{"compound": "amorphous In-Ga-Zn oxide (In:Ga:Zn = 4:2:3)", "system": "In atom (bonded to 6 O; 3.49 Å from the defect) at an O vacancy holding one H (charge -1; as H on metal; the missing O was bonded to 2 In and 1 Ga; nearest metals In at 1.9 Å, In at 2.1 Å, Ga at 2.9 Å, In at 3.1 Å and Ga at 3.2 Å)", "method": "LAK on r2SCAN geometries", "remark": "such values missed their lab check, which had only other elements; a learned potential made the glass; it may ionize in a larger cell; metals trap two of the electrons, and in HSE06 such forms are almost never as stable as charge +1; includes a lasting rearrangement of the glass", "¹¹⁵In quadrupolar coupling constant C_Q [MHz]": -115}
{"compound": "gas-phase reaction [In(NHMe)3]2 → 2 In(NHMe)3", "method": "ωB97M(2)//PBE0-D3(BJ)", "remark": "not checked against measurements", "dissociation enthalpy ΔH at 298 K [kJ mol⁻¹]": 202.2}
{"compound": "the reaction SiH(CH3)3* → Si(CH3)3* + H* on Cu(111)", "method": "RPBE//rev-vdW-DF2", "remark": "the reactant is unbound in this method, so this means little", "E_a from the adsorbed reactant [eV]": 0.52}
{"compound": "Cu2O(100) with 5.6 bridging OH per nm² (a model of copper's native oxide)", "system": "reaction [C2H5O]* + Ru(tmm)(CO)3 → [C2H5O]Ru(tmm)(CO)2* + CO (Ru(tmm)(CO)3 = tricarbonyl(trimethylenemethane)ruthenium) at a full inhibitor layer of ethanol (bound by EtOH + OH* → C2H5O* + H2O; 5.6 per nm²), 1.43 nm² cell", "method": "HSE06-D3(BJ)//r2SCAN+rVV10", "remark": "not checked against measurements; from a constrained structure, not a true saddle", "energy of the transition state with respect to the separated reactants [eV]": 4.05, "activation energy from the adsorbed state [eV]": 4.48}